Formula & Space group & Functional & Remark & Formation enthalpy [eV/atom] \\
\hline
Ba3Ga4O9 & R-3m & SCAN+rVV10 & doubtful: it includes the strain energy of another functional's geometry & -2.5 \\
ordered Si0.5Sn0.5 & I212121 & PET-OMAD-S (machine-learned potential) & - & 0.1 \\